DFT results

formula & symmetry & system & method & result \\
\hline
MnPtAsO6 & C2/c & at 600 K & r2SCAN+U & phonon thermal conductivity (κ$_{ph}$) 5.9 W m-1 K-1; k$_{L}$ (no isotope scattering) 5.9 W m-1 K-1; lattice thermal conductivity of a polycrystal with 100 nm grains 4.5 W m-1 K-1; lattice thermal diffusivity 1.6 mm²/s; isochoric heat capacity Cv 3.66 MJ/(m³ K); specific-heat-weighted anharmonic phonon linewidth in percent of frequency 2.2 \\
Cu2HfTe2Se & C2/m & at 300 K & r²SCAN & phonon frequency at which cumulative κ$_{lat}$ reaches 50% of the total 27 cm^-1; phonon frequency at which cumulative κ$_{lat}$ reaches 90% of the total 62 cm^-1 \\
Ag2ZnSiS4 & Pmn21 & - & r²SCAN & maximum longitudinal piezoelectric stress coefficient 0.33 C/m2; maximum longitudinal piezoelectric strain coefficient 6.7 pC/N; maximum piezoelectric strain constant in shear 14.6 pC/N; abs(d$_{h}$) 0.2 pC/N; longitudinal g$_{max}$ 88.6 mV m/N; square of the maximum thickness-mode electromechanical coupling factor 1.1 % \\
AgGaSTe & I2$_{1}$2$_{1}$2$_{1}$, no. 24 & - & r2SCAN+rVV10 & per cent change in a-axis length for a unit-cell volume change of 1 per cent 0.51; percentage b-axis strain at 1% volumetric strain 0.11; per cent change in c-axis length for a unit-cell volume change of 1 per cent 0.37 \\